Computed values

crystal	space group	system	functional	remark	smallest-magnitude principal value of the ⁷⁵As hyperfine tensor [MHz]	arsenic-75 hyperfine tensor eigenvalue with the middle absolute value [MHz]	arsenic-75 hyperfine tensor eigenvalue with the largest absolute value [MHz]
zinc-blende GaAs	F-43m	vanadium (V, which isn't a vacancy) on Ga's site, charge -1, spin 3/2, about C3v symmetry, nucleus: As with 3 Ga at 2.42 to 2.44 Å and 1 V at 2.51 Å, 2.51 Å from the atom with the most spin, mean of 3 alike	DFT-HSE06	the isotropic part lacks core polarization; in a test radical the isotropic part was over 25% off the all-electron value	-42.3	-43.1	-50.9
low quartz (O₂Si)	-	Sn incorporated on the Si sublattice next to As incorporated on the Si sublattice (Sn_Si–As_Si), charge 0, spin 1/2, about C1 symmetry, nucleus: As with 4 O at 1.74 to 1.83 Å, part of the defect and with the most spin	DFT-HSE06	this charge is never the stable one; the isotropic part lacks core polarization; in a test radical the isotropic part was over 25% off the all-electron value	4040	4080	4357